First-principles data

LAK on r2SCAN geometries run on amorphous InGaZnO4 of low density (5.24 g/cm³), O atom (bonded to 1 In, 1 Ga and 1 Zn; 3.53 Å from the defect) at interstitial H (charge -1; as H on metal; nearest metals Ga at 1.5 Å, Ga at 2.8 Å, Zn at 3.0 Å, Ga at 3.1 Å and Zn at 3.7 Å) (remark: such values missed their lab check; a learned potential made the glass; usually not the lowest form at this charge) finished: ¹⁷O NMR quadrupolar coupling parameter C_Q = 4.84 MHz